| Formula | Space group | System | Method | Remark | Result |
|---|---|---|---|---|---|
| single gas-phase pair of neutral Se and Ta atoms | - | pair energy minus the sum of the isolated-atom energies, lowest state found | scalar-relativistic CCSD(T) | not checked against measurements; lacks spin-orbit coupling, which matters here | interaction energy at a separation of 1.6 Å 9.688 eV; interaction energy at a separation of 1.8 Å -0.016 eV; interaction energy at a separation of 2 Å -3.853 eV |
| cubic AlMo<sub>3</sub> | No. 223 | chemical (antisite) disorder, long-range order parameter S = 0.00, with 1 fully ordered and 0 fully disordered | r²SCAN on PBEsol geometries | - | N(E<sub>F</sub>) 0.64 states/(eV atom); per-atom energy increase over the pristine crystal 0.273 eV/atom |
| the gas-phase dissociative electron attachment e⁻ + SnMe3(NCO) → SnMe2(NCO) + CH3⁻ | - | - | PBE0-D3(BJ)//ωB97X-D3(BJ) | not checked against measurements | thermodynamic threshold (T = 0 K) 2.93 eV |
| interstitial-type H defect near the boundary of non-crystalline ZrO<sub>2</sub> on non-crystalline SiO<sub>2</sub> | - | 1.3 Å inside a-SiO<sub>2</sub> from interface 1, coordinated by 1 O (q = +1) or 1 Si (q = -1), E<sub>F</sub> = E<sub>V</sub> of a-ZrO<sub>2</sub>, H<sub>2</sub> molecule reference | r²SCAN | one site in one model; the H stays a proton, with its electrons on the stack's own atoms; not checked against measurements | formation energy, charge state 0 1.92 eV |
| surface-bound OH on the (111) facet of iridium | - | slab cell with a surface area of 1.03 nm² | optB88-vdW//rev-vdW-DF2 | at best metastable in rev-vdW-DF2; lies above a mixture of thinner and denser layers in rev-vdW-DF2 | average formation energy per adsorbate with respect to H<sub>2</sub>O and H<sub>2</sub> gases, 3.9 adsorbates/nm² -0.02 eV; average formation energy per adsorbate with respect to H<sub>2</sub>O and H<sub>2</sub> gases, 9.7 adsorbates/nm² -0.05 eV |
| c-In<sub>2</sub>O<sub>3</sub> | - | Hf<sub>In</sub>, In site with C2 symmetry, charge state +1, free-carrier scattering neglected, defect concentration 1 × 10²⁰ cm⁻³ | HSE06 (partly with r²SCAN force constants) + T-matrix and Boltzmann transport | the same calculation in r2SCAN missed its lab check on dopants that give free carriers; the defect's scattering is probably a little low | LTC at room temperature with a 20 nm boundary MFP 3.68 W/m-K; LTC at room temperature with a 100 nm boundary MFP 6.02 W/m-K; LTC at room temperature with a 1000 nm boundary MFP 9.92 W/m-K |
| gaseous BCl2(OPh)⁺ | - | doublet, cation of: dichloro(phenoxy)borane | ωB97X-D3(BJ) | - | B Hirshfeld charge 0.25 e; minimum Hirshfeld atomic charge q(Cl) 0.01 e; maximum Hirshfeld partial charge among the Cl atoms 0.03 e; Hirshfeld charge on the phenoxo ligand 0.72 e; Hirshfeld spin on B 0.01; Hirshfeld spin population on each Cl atom 0.01 |
| single gas-phase pair of neutral Li and Cr atoms | - | pair energy minus the sum of the isolated-atom energies, lowest state found | scalar-relativistic PBE0 | not checked against measurements | interaction energy at a separation of 2.2 Å -0.441 eV |
| carbon-doped oxide (SiCOH) with one CH3 for every three Si (amorphous Si<sub>30</sub>C<sub>10</sub>O<sub>55</sub>H<sub>30</sub> model) | - | one CO2 molecule, at one supercell's bottleneck, with a closest O–H contact of 2.23 Å and its centre 2.33 Å from the nearest atom of the empty host | transition-state theory on r²SCAN+rVV10 | not checked against measurements; the glass is a bond-switching model; uncertain by an order of magnitude or more; a real film may be far more permeable | decadic logarithm of the gas permeability coefficient in mol·m⁻¹·s⁻¹·Pa⁻¹ for that cell at infinite dilution and 200 °C -13.9; decadic logarithm of the gas permeability coefficient in mol·m⁻¹·s⁻¹·Pa⁻¹ for that cell at infinite dilution and 400 °C -14.0 |
| NdLuO<sub>3</sub> ilmenite | - | zero applied stress | DFT-LDA | not checked against measurements; the ilmenite-type cell's phonons weren't tested | total energy with respect to the perovskite phase 316.3 meV per formula unit |
| oxidative addition reaction CuCl + CH<sub>3</sub>OH → CuH(CH<sub>3</sub>O)Cl in the gas phase | - | - | transition-state theory with Eckart tunneling on ωB97M-V//ωB97X-D3(BJ) | this method missed its lab check on rates; needs a change of spin, so may be far slower; may be far slower at low pressure; the pair may be trapped as a complex; a path in another spin may be far faster | log10 of the high-pressure-limit rate constant (cm³ molecule⁻¹ s⁻¹) for the triplet pathway at 100 °C -51.3; log10 of the high-pressure-limit rate constant (cm³ molecule⁻¹ s⁻¹) for the triplet pathway at 200 °C -43.1; log10 of the high-pressure-limit rate constant (cm³ molecule⁻¹ s⁻¹) for the triplet pathway at 300 °C -37.7; log10 of the high-pressure-limit rate constant (cm³ molecule⁻¹ s⁻¹) for the triplet pathway at 400 °C -33.9 |
| the second transition state in the aqueous cleavage of the Si-O bond of Si(OH)-O at a corner of the cube Si8O12, whose other corners bear H (a cluster model of SiO2) by OH⁻ | - | 3 further explicit waters, etchant at 1 mol/L, associative path; at this point: Si-O breaks | ωB97M-V/SMD//B3LYP-D4 | - | Wiberg index of the scissile Si–O bond to the leaving group 0.22; IAO-derived charge of the silicon center 1.90 e; IAO charge q(O) of the leaving atom -1.04 e |
| SnCl<sub>4</sub> on clean α-Al<sub>2</sub>O<sub>3</sub>(0001) | - | coverage 0.73 × 10¹⁴ cm⁻², molecular state | rev-vdW-DF2//r²SCAN+rVV10 | not checked against measurements; partly dissociated, with a bond stretched by over 18%; at best metastable, as a reacted form is lower in r2SCAN+rVV10 | electronic adsorption energy ΔE<sub>ads</sub>, exothermic negative -2.30 eV |
| an O vacancy in amorphous In-Ga-Zn oxide (In:Ga:Zn = 1:1:4) | - | 156-atom sample no. 2 | r²SCAN + transition-state theory | a learned potential made the glass; not checked against measurements; corrected for the glass's own relaxation | log10 D (cm²/s) at 100 °C, q = +2 -17.1; log10 D (cm²/s) at 200 °C, q = +2 -13.4; log10 D (cm²/s) at 300 °C, q = +2 -10.9; log10 D (cm²/s) at 400 °C, q = +2 -9.3 |
| NH<sub>2</sub>/H-terminated AlN(10-10) (one NH<sub>2</sub> on each surface Al, one H on each surface N) | - | band of the antisymmetric Al-N stretch of NH bonded to three Al (mixed with the skeletal bend at NH bonded to three Al; skeletal bend at Al bonded to four N; 9 modes per cell), 0.9 nm² per periodic cell | r²SCAN+rVV10 | - | lower end of the band's harmonic frequency range 649 cm⁻¹; highest harmonic normal-mode frequency within the band 684 cm⁻¹ |
| amorphous oxide of In and Zn in the atomic ratio 1:1 | - | In atom (bonded to 6 O at 2.12 to 2.35 Å), melt-quench model no. 2, without defects | HSE06 on r²SCAN geometries | such values missed their lab check, which had only other elements; a learned potential made the glass | ¹¹⁵In nuclear quadrupole coupling constant (C_Q) 238 MHz |
| Si-I | - | (V<sub>Si</sub>–Ge<sub>Si</sub>) defect complex, M<sub>tot</sub> = 0 μ_B at q = 0, M<sub>tot</sub> = 1 μ_B at q = -1, metastable state at q = -1 | HISS | the spin is unsure; a lower electronic state was found; such values missed their lab check | full width at half maximum of the emission band at 0 K for electron capture at charge 0 0.13 eV; PL FWHM (0 K, hole capture, initial charge -1) 0.12 eV |
| dissociative electron ionisation of an isolated InFCl molecule giving neutral InF, Cl⁺ and 2 outgoing electrons | - | - | PBE0-D3(BJ)//ωB97X-D3(BJ) | not checked against measurements | thermodynamic threshold (T = 0 K) 14.78 eV |
| surface-bound NiCl<sub>2</sub> on silicon-terminated NiSi<sub>2</sub>(111) | - | - | rev-vdW-DF2 | - | ΔZPE of adsorption 0.01 eV; net atoms-in-molecules (AIM) charge of the adsorbate -1.03 e; work function change upon adsorption at one adsorbate per 1.15 nm² 0.31 eV; top harmonic vibrational frequency of the adsorbed species 256 cm⁻¹ |
| Al/Rh-terminated (110) face of RhAl with one zinc atom substituted at a top-layer aluminum site | - | - | rev-vdW-DF2 | - | Δz of Zn from the topmost clean-surface atoms (positive outward) 0.10 Å; off-center displacement of Zn 0.10 Å; shortest Zn–Rh distance 2.64 Å; shortest Zn–Al distance 2.97 Å; AIM atomic charge q_Zn 0.28 e; maximum host-atom displacement 0.04 Å |
| orthorhombic Al<sub>2</sub>Si<sub>2</sub>Sr<sub>3</sub> | No. 71 | relaxed using the r2SCAN functional, a the shortest axis and c the longest | GGA-PBEsol | - | ⟨v<sub>F</sub>⟩ 4.52 ×10⁵ m/s |
| amorphous oxide of In and Zn in the atomic ratio 1:2 | - | Zn atom (neighbours O at 1.88, 1.90 and 1.90 Å; nearest metal Zn at 2.83 Å; 2.55 Å from the defect) at an O vacancy (charge +2; the missing O was bonded to 3 In and 1 Zn; nearest metals In at 2.3 Å, Zn at 2.5 Å, In at 2.7 Å, In at 3.2 Å and In at 3.3 Å) | r²SCAN | such values missed their lab check; a learned potential made the glass | nuclear quadrupole coupling constant C_Q of ⁶⁷Zn 55.5 MHz; EFG asymmetry parameter η 0.17 |
| loss of the acetylacetonate ligand from Al(CH<sub>3</sub>CH(CH<sub>2</sub>)CH<sub>3</sub>)(acac)* to give Al(CH<sub>3</sub>CH(CH<sub>2</sub>)CH<sub>3</sub>)* and acac* on Al/Ir-terminated IrAl(110) | - | acac: acetylacetonate | optB88-vdW//rev-vdW-DF2 | the same calculation in rev-vdW-DF2 missed its lab check; the saddle has no imaginary mode on a rigid slab; the surface itself rearranges | activation energy (E<sub>a</sub>) relative to the adsorbed reactant state 1.28 eV |
| monoclinic (P21/c) ZrO2 with Y on 6.25% of the cation sites and compensating vacancies on 1.56% of the O sites, with the dopants filling adjacent cation planes in turn, normal to the polar phase's b axis | - | stress-free, Zr30Y2O63 cell | HSE06 on r²SCAN+rVV10 geometries | not checked against measurements | energy relative to the polar orthorhombic Pca2_1 phase -55.5 meV per formula unit |